DFT results

ordered CoNiSi₀.₇₅Ge₀.₂₅ [Pm]; DFT-PBE; length of lattice vector a: 5.013 Å; cell length b: 3.732 Å; length of lattice vector c: 7.104 Å; crystal density: 7.840 g cm⁻³; average nearest-neighbor distance: 2.317 Å; lattice parameter β (conventional cell): 90.46 degrees
Fe₂PtNi [Pmm2]; DFT-PBEsol; cell volume per atom: 12 Å³/atom